{"compound": "calcium lutetium oxide (CaLu2O4)", "space_group": "Pnma", "system": "bromine interstitial defect", "method": "DFT (r2SCAN)", "remark": "with one O atom pushed out of its site", "ΔV_rel(Br_i) [Å³]": 39.1}
{"compound": "Ca4Ni3(CN)2C", "space_group": "C2/m", "system": "bromine interstitial defect", "method": "DFT (r2SCAN)", "ΔV_rel(Br_i) [Å³]": 53.4, "change in total magnetic moment of the cell on adding one Br atom [μB]": 0.00}
{"compound": "gadolinium yttrium oxide (GdYO2)", "space_group": "P63/mmc", "system": "bromine interstitial defect", "method": "DFT (r2SCAN)", "remark": "with one O atom pushed out of its site", "ΔV_rel(Br_i) [Å³]": 27.7}
{"compound": "hafnium nitride (Hf4N3)", "space_group": "R3m", "system": "bromine interstitial defect", "method": "DFT (r2SCAN)", "ΔV_rel(Br_i) [Å³]": 17.1, "change in total magnetic moment of the cell on adding one Br atom [μB]": -8.13}
{"compound": "monoclinic Dy2O3", "space_group": "C2/m", "system": "interstitial Br", "method": "DFT (r2SCAN)", "remark": "4f moments left out", "ΔV_rel(Br_i) [Å³]": 31.7, "change in total magnetic moment of the cell on adding one Br atom [μB]": 1}
{"compound": "gallium titanium nitride (Ga2Ti5N3)", "space_group": "R-3m", "system": "bromine interstitial defect", "method": "DFT (r2SCAN)", "remark": "with one Ga atom pushed out of its site", "ΔV_rel(Br_i) [Å³]": 14.4}